Simulation summary

crystal, symmetry, method, result
Tl2Pb(TeO3)2, R-3m, r2SCAN with spin–orbit coupling, valence spin splitting 0.00 meV; valence spin splitting coefficient α 0.00 eV Å; conduction spin splitting 0.00 meV; conduction spin splitting coefficient α 0.00 eV Å
monoclinic Cl2Eu2O7Ta2, C2/m, DFT (r2SCAN), site moments (Eu) 6.00 μB; site moments (Cl) -0.04 μB
tetragonal AgInTiZn, P4mm, DFT (r2SCAN), resistivity times mean free path along worst axis 33.7 ×10⁻¹⁶ Ω m²
tetragonal CoMn3N4, I-42m, DFT (r2SCAN), wavelength (dip in reflectance) 630 nm; reflectance (dip in reflectance) 43 %
monoclinic Cl2H8N4Zn, C2/m, r2SCAN+rVV10, gap slope with pressure 37.4 meV/GPa; theoretical gap slope with log volume -1.19 eV; theoretical least direct gap slope with log volume -1.54 eV; hydrostatic bulk modulus 31.8 GPa
tetragonal InLa2Zn, P4/mmm, DFT (r2SCAN), resistivity times mean free path along worst axis 22.7 ×10⁻¹⁶ Ω m²
hexagonal InLuPt, P-62m, DFT (r2SCAN), states at the Fermi level per eV per atom of its element (Lu 5d) 0.87; states at the Fermi level per eV per atom of its element (Lu 4f) 0.004; states at the Fermi level per eV per atom of its element (Pt 5d) 0.22; states at the Fermi level per eV per atom of its element (In 5s) 0.023; states at the Fermi level per eV per atom of its element (In 5p) 0.70
CsPbCo2Cl8, R-3, r2SCAN+U+rVV10, nearest neighbours (Co–Cl) 2.20 Å; nearest neighbours (Pb–Cl) 2.78 Å; nearest neighbours (Cs–Cl) 3.63 Å
orthorhombic Al5Ca2Pd3, Ibam, DFT (r2SCAN), volume 18.9 Å³/atom
cubic CoMgRhSn, F-43m, DFT (r2SCAN), largest spin moment within a sphere 1.42 μB
tetragonal Lu4N5Pu, I4/mmm, DFT (r2SCAN), mean Bader charge (Lu) 1.92 e; mean Bader charge (Pu) 1.76 e; mean Bader charge (N) -1.89 e
Pt(NH3)2Cl2, P4/mnc, r2SCAN+rVV10, quadrupole coupling size (Cl) 39.2 MHz; highest NQR line (Cl) 19.6 MHz
tetragonal GaGe4Pt3Sr2, P-4m2, DFT (r2SCAN), mean Bader basin volume (Sr) 17.8 Å³; mean Bader basin volume (Pt) 24.9 Å³; mean Bader basin volume (Ga) 17.4 Å³; mean Bader basin volume (Ge) 17.8 Å³
orthorhombic Ni2P3V4, Amm2, DFT (r2SCAN), bulk modulus 193 GPa
Sc4Pt2In5, P2/m, DFT (r2SCAN), colour CIELAB (L*) 78; colour CIELAB (a*) 1; colour CIELAB (b*) 5; colour CIELAB (C*) 5
orthorhombic BiO8Pa2Pm, Pmmm, DFT (r2SCAN), electron mass (along b) 1.3 m_e; electron mass (along a) 1.5 m_e; electron mass (along c) 1.6 m_e